Computed values

* monoclinic hafnium oxide (No. 14), Ca–Cu complex (Ca_Hf–Cu_i), charge 0, spin 1/2, about C1 symmetry, nucleus: Cu with 4 O at 1.90 to 1.94 Å, 1 Ca at 2.52 Å and 1 Hf at 2.58 Å, part of the defect and with the most spin: r2SCAN on HSE06 geometries integrated spin magnetization in the atom's Voronoi volume 0.581 electrons